GGA-PBEsol predicts that TiPdGe (F-43m) has a formation energy of -0.67 eV/atom.
HSE gives hexagonal zirconium(II) oxide (#189) a formation energy of -2.79 eV/atom.